Calculated properties

tetragonal TaNi₄Al₅ (P4/mmm) / DFT (LDA) (remark: doubtful: it includes the strain energy of another functional's geometry) / heat of formation -0.61 eV atom⁻¹
orthorhombic B₃Al₄As₆Sb (Imm2) / PET-MAD-S 1.6 (machine-learned potential) / heat of formation -0.15 eV atom⁻¹
C21H12OSe2 (P2/c) / r2SCAN+D3(BJ) / heat of formation 0.01 eV atom⁻¹
tetragonal SrNiPdSn₂ (P4/nmm) / DFT-PBEsol / heat of formation -0.59 eV atom⁻¹